DFT results

LDA gives Cd1 Mn5 Se6 [C2/m, #12] (remark: not the ground state; doubtful: it includes the strain energy of another functional's geometry) a formation enthalpy of -0.01 eV per atom.